| Formula | Space group | Case | Theory | Result |
|---|---|---|---|---|
| α-Al$_2$O$_3$ | - | Hf$_{\mathrm{Al}}$–V$_{\mathrm{O}}$ complex, q = 0, S = 1/2, approximately C1 symmetry | DD-PBE0 on HSE06 geometries | net spin on all the Al atoms 0.23 electrons; net spin on all the Hf atoms 0.53 electrons; net spin on all the O atoms 0.23 electrons |
| wurtzite AlN | P63mc | Zr on Al's site next to a vacancy of N, charge 0, spin 1, about Cs symmetry | HSE06 | net spin on all the Al atoms 0.75 electrons; net spin on all the N atoms 0.46 electrons; net spin on all the Zr atoms 0.79 electrons |